Q: What does transition-state theory on HSE06-D3(BJ)//r2SCAN+rVV10 give for the reaction O-H* + MoCl5 → O-MoCl4* + HCl at a full inhibitor layer of benzenethiol (bound by PhSH + OH* → C6H5S* + H2O; 2.7 per nm²), less one molecule per cell, on amorphous Al2O3 with 7.2 OH/nm² (lateral cell area 1.11 nm², under 10 Pa of gas) (remark: not checked against measurements; its electronic state is in doubt; one patch of a glass that a learned potential made; the slab has a lower form; with estimated vibrations)?
A: The log10 of the net rate per site in s⁻¹, ignoring competing reactions (250 °C) is -1.9, the log10 of the net rate per site in s⁻¹, ignoring competing reactions (400 °C) is -0.7 and the log10 of the net rate per site in s⁻¹, ignoring competing reactions (550 °C) is -1.0.

Task: estimate the rev-vdW-DF2 with spin-orbit coupling result for a stack of MoSe2, WSe2 and WSe2 (bottom to top) in AbA BcB CbC stacking (stacking order: bottom → top, anions: uppercase, in-plane lattices: strained to match) (remark: not checked against measurements).
Answer: share of the conduction band minimum on layer 2 from the bottom 34 % and share of the conduction band minimum on layer 3 from the bottom 7 %

Task: estimate the DFT-HSE06 result for the B_{Ba} defect in tetragonal perovskite barium titanate (chemical potentials referenced to the elemental phases) (remark: the perfect host is probably unstable at 0 K; not checked against measurements).
Answer: formation energy with Fermi level in mid gap 2.15 eV, most stable charge with Fermi level in mid gap 1 e, formation energy with Fermi level at valence band top (charge +1) 0.47 eV and formation energy with Fermi level at valence band top (charge 0) 3.80 eV

Q: What does scalar-relativistic r2SCAN give for an isolated pair of neutral O and Kr atoms (lowest electronic state found, positive if the Kr end is positive)?
A: The dipole moment (1.6 Å apart) is 3.15 D, the dipole moment (1.8 Å apart) is 3.39 D, the dipole moment (2 Å apart) is 1.43 D, the dipole moment (2.2 Å apart) is 1.19 D, the dipole moment (2.4 Å apart) is 0.88 D and the dipole moment (2.6 Å apart) is 0.61 D.

Task: estimate the DFT-r2SCAN result for hexagonal zirconium diboride (ZrB2) (P6/mmm, #191) (AlB2-type phase, under pure shear stress on (10-10) along [0001]) (remark: past the peak, where the crystal may have given way).
Answer: strain energy (at 27.6% shear strain) 527.6 meV/atom

Q: What does r2SCAN+rVV10 give for a 2-atom magnesium nucleus on the surface of monolayer WSe2 (most stable isomer lying flat on the surface)?
A: The shortest Mg-Mg distance within the cluster is 3.13 Å, the shortest distance to a surface Se atom is 2.99 Å, the net Bader charge on the cluster is 1.01 e, the net Hirshfeld spin moment on the cluster is 0.0 μB and the adhesion energy against the free cluster frozen in this shape (positive if bound) is 0.81 eV.

Task: estimate the DFT-PBEsol result for the band of the O-H stretch of weakly hydrogen-bonded OH bonded to Si (one mode per cell) at the reacting site before the step O-H* + GaMe3 → O-GaMe2* + CH4 on hydroxylated α-cristobalite SiO2(101) (single silanols, 4.9 OH/nm²) (cell area 1.6 nm²) (remark: not checked against measurements).
Answer: infrared intensity (per cell, field normal to the surface) 15 km/mol

Q: What does rev-vdW-DF2//r2SCAN+rVV10 give for the reaction [C4H9O3P]H* + MoOCl4 → [C4H9O3P]MoOCl3* + HCl at a full inhibitor layer of butylphosphonic acid (bound by BuPO3H2 → PC4H10O3* + ½ H2; 5.9 per nm²), less one molecule per cell, on bare Mo(110) (1.54 nm² cell) (remark: not checked against measurements; from a constrained structure, not a true saddle; its electronic state is in doubt; the adsorbed precursor is ionized, so this holds only at about one per cell; the reference layer relaxed to a lower form)?
A: The activation barrier (from the adsorbed state) is 3.46 eV.

Task: estimate the ωB97X-D3(BJ) result for gaseous HfCl3(NC4H8)⁻ (doublet, anion of: trichloro(pyrrolidino)hafnium).
Answer: Hirshfeld charge on the Hf atom 0.38 e, least positive Hirshfeld charge on one Cl atom -0.36 e, most positive Hirshfeld charge on one Cl atom -0.34 e, Hirshfeld charge on the pyrrolidino ligand -0.32 e, Hirshfeld spin population on the Hf atom 0.81 and Hirshfeld spin population on each Cl atom 0.04

Q: What does r2SCAN+rVV10 give for the reaction Si-CH3 + NH3 → Si-NH2 + CH4 of one molecule with one Si-CH3 bond in methyl-terminated OSG (SiCOH) with Me/Si ≈ 0.67 (Si27C18O45H54 cell) (at one 1.83 Å bond picked for a low product, with the attacked Si bonded to 3 O and 1 C, and the leaving C to 3 H and 1 Si at angles of 110°, 111° and 113° to the bond, in the product) (remark: the glass is a bond-switching model)?
A: The Bader charge of the attacked Si is 3.23 e and the Bader charge of the molecule's N is -1.68 e.

Task: estimate the HSE06 on r2SCAN geometries result for an O vacancy (charge +1; the missing O was bonded to 1 In and 2 Ga; nearest metals In at 1.4 Å, Ga at 1.8 Å, Ga at 3.2 Å, Ga at 3.3 Å and Ga at 3.4 Å) in amorphous phase of In-Ga-Zn-O with 1:4:1 cation stoichiometry (remark: not checked against measurements; a learned potential made the glass; this form is never the stable one in HSE06).
Answer: standard deviation of the whole ESR pattern from In, Ga and H hyperfine splittings 212.8 mT, standard deviation of the whole ESR pattern from In, Ga and H hyperfine splittings (without the nucleus that adds most) 43.4 mT and participation ratio of the spin (as a share of a cell of about 170 atoms) 0.043

Task: estimate the ωB97M-V//ωB97X-D3(BJ) result for dissociative electron capture by gaseous C2H3Cl to form atomic hydrogen and CHClCH⁻ (a loose cluster of fragments) (parent molecule: chloroethylene) (remark: not checked against measurements).
Answer: thermochemical threshold energy at 0 K 1.57 eV